Crystal & Space group & System & Method & Remark & Result \\
\hline
rock-salt YS & Fm-3m & r2SCAN structure & LAK + Boltzmann transport with a constant mean free path & the same calculation in r2SCAN missed its lab check & normal Hall coefficient at 295 K (low field, negative for n-type conduction) -2.10 ×10⁻¹⁰ m³/C \\
amorphous In-Ga-Zn oxide (In:Ga:Zn = 4:2:3) & - & O atom (neighbours Ga at 1.92 Å (which has 5 O), Zn at 2.01 Å (4 O), In at 2.15 Å (6 O); 2.89 Å from the defect) at an O vacancy (charge +1; the missing O was bonded to 1 In, 1 Ga and 1 Zn; nearest metals In at 1.5 Å, Zn at 2.1 Å, Zn at 2.8 Å, Ga at 3.2 Å and Ga at 3.4 Å) & HSE06 on r2SCAN geometries & a learned potential made the glass; this form is never the stable one in HSE06 & s-orbital spin population in the atom's PAW sphere 0.007 electrons; p spin population ρ_p inside the atom's PAW sphere 0.050 electrons \\
substoichiometric polar Pca2_1 Hf0.75Zr0.25O2 with uncompensated oxygen vacancies occupying 4.69% of the O sublattice & - & stress-free, one quasi-random Hf24Zr8O61 cell, single domain, axis 1 the long one and 3 along the polarization as counted from fluorite & DFT-r2SCAN & not checked against measurements & piezoelectric tensor element e33 -1.57 C/m2; piezoelectric tensor element e31 -1.52 C/m2; piezoelectric tensor element e32 -1.44 C/m2; piezoelectric tensor element e15 -0.22 C/m2; piezoelectric tensor element e24 0.63 C/m2 \\
monoclinic gallium oxide & - & fluorine substitutional on oxygen, threefold (two octahedral Ga neighbors) O site, charge +1 & DFT-HSE06 & - & on-site IFC of F (softest axis) 3.9 eV/Å²; intermediate principal value of the onsite force-constant tensor Φ_ii of the fluorine atom 4.4 eV/Å²; on-site IFC of F (stiffest axis) 11.5 eV/Å² \\
amorphous In-Ga oxide (In:Ga = 1:5) & - & Ga atom (with a share of the trapped electrons; neighbours O at 1.84, 1.89 and 2.03 Å; nearest metal Ga at 2.57 Å; 1.54 Å from the defect) at an O vacancy (charge 0; the missing O was bonded to 3 Ga; nearest metals Ga at 1.4 Å, Ga at 1.5 Å, Ga at 2.3 Å, Ga at 2.7 Å and Ga at 3.4 Å) & DFT-r2SCAN & not checked against measurements; a learned potential made the glass; includes a lasting rearrangement of the glass; with the core hole its sign may differ & initial-state gallium 1s core-electron binding energy minus its mean value in the film without defects 0.33 eV; change in the atom's initial-state Ga 1s binding energy on introducing the defect 0.23 eV \\
amorphous In-Ga-Zn-O (In:Ga:Zn = 1:3:6) & - & O atom (bonded to 1 In, 1 Ga and 1 Zn at 1.84 to 2.05 Å), defect-free, quenched sample 2 & HSE06 on r2SCAN geometries & such values missed their lab check; a learned potential made the glass & ¹⁷O C_Q 5.64 MHz \\
4H-silicon carbide & - & oxygen-boron pair (O_{C}–B_{C}), in its lowest form at each charge & DFT-HSE06 & its two charges lie on unlike sites or axes; not checked against measurements & defect level E(0/-1) − E_v, hydrostatic strain with ΔV/V₀ = -1.5% 2.608 eV; defect level E(0/-1) − E_v, hydrostatic strain with ΔV/V₀ = +1.5% 2.551 eV; ε(0/-1) − E_VBM at +2% biaxial (001) strain 2.612 eV; (0/-1) charge transition level above the VBM at -1% strain under uniaxial stress along [100], most favorable defect orientation 2.405 eV; (0/-1) charge transition level above the VBM at +1% strain under uniaxial stress along [100], most favorable defect orientation 2.537 eV \\
dangling bond of N3≡Ga• type near the Si3N4 interface with both polar faces of Al0.25Ga0.75N & - & 0.6 Å into the Al0.25Ga0.75N from interface 1, the metal face, (0001), of Al0.25Ga0.75N against Si3N4, total charge 0, reaction: Ga• + H2 → Ga-H + H & RPBE & one path at one site in one model; the released atom ends up bonded, not free; an end point may not be fully relaxed; not checked against measurements & final-state energy, E_FS, with the bare neutral dangling bond and H2 in the gas phase as the energy zero 1.38 eV; reaction energy from isolated reactants to isolated products 1.33 eV \\
Si2N2O & Cmc21 & vacancy of Si, net spin 0 μB at charge -2 and 1 μB at charge -3, in a metastable form at charge -2 & DFT-r2SCAN & a lower electronic state was found; one vibration describes it poorly; such values missed their lab check & mean number of phonons emitted (Huang–Rhys factor) on relaxing in charge state -2 from the charge -3 geometry 22; effective vibrational energy ħΩ of the charge -2 state along the -2/-3 configuration coordinate 48 meV; mean number of phonons emitted (Huang–Rhys factor) on relaxing in charge state -3 from the charge -2 geometry 150; effective vibrational energy ħΩ of the charge -3 state along the -2/-3 configuration coordinate 23 meV \\
amorphous InGaZnO4 of low density (4.75 g/cm³) & - & O atom (bonded to 3 Ga; 3.96 Å from the defect) at interstitial H (charge -1; as a hydroxyl; nearest metals Zn at 2.5 Å, In at 2.8 Å, Ga at 2.9 Å, In at 2.9 Å and Ga at 3.5 Å) & DFT-r2SCAN & such values missed their lab check; a learned potential made the glass; it may ionize in a larger cell; metals trap two of the electrons, and in HSE06 such forms are almost never as stable as charge +1; includes a lasting rearrangement of the glass & ¹⁷O C_Q 4.88 MHz; quadrupolar asymmetry parameter η_Q 0.21 \\
Si-rich a-SiN:H with 13 at.% H (Si52N56H16 model) & - & reaction Si-Si + H2O → Si-OH + H-Si of one molecule with one Si-Si bond, at one 2.5 Å bond picked as typical, with the attacked Si bonded to 3 N and 1 Si, and the leaving Si to 3 N and 1 Si at angles of 81°, 109° and 133° to the bond & transition-state theory on r2SCAN+rVV10 & not checked against measurements; the glass is a bond-switching model; the attacked bond doesn't fully break; no tunnelling or back reaction & base-10 logarithm of the ZPE-inclusive rate prefactor in s⁻¹ at 25 °C 13.6; common logarithm of the rate constant in s⁻¹ at T = 400 °C, given a molecule neighboring the bond -4.1; base-10 logarithm of the per-bond reaction rate in s⁻¹ under equilibrium with the gas phase (p = 1 bar, T = 400 °C) -6.2; base-10 logarithm of the ZPE-inclusive rate prefactor in s⁻¹ at 400 °C 12.3; common logarithm of the rate constant in s⁻¹ at T = 900 °C, given a molecule neighboring the bond 2.4; base-10 logarithm of the per-bond reaction rate in s⁻¹ under equilibrium with the gas phase (p = 1 bar, T = 900 °C) -1.5 \\
silanol-terminated SiO2 (α-cristobalite, (101) face) with 4.9 single ≡Si–OH sites per nm² & - & C atom (in C6H15HfN2; bonded to H, N, C and Hf) of the adsorbed product of the step O-Hf(NEtMe)3* → O-Hf(NEtMe)(NMeCHMe)* + HNEtMe (earlier: Hf(NEtMe)4 binds at O-H and loses NEtMe as HNEtMe), coverage 0.61 per nm² & PBEsol ΔSCF on r2SCAN+rVV10 geometries & not checked against measurements; the product may have lower forms & XPS chemical shift of C 1s vs. C bonded to 2 H, N and C in Hf(NEtMe)4(g) -1.84 eV \\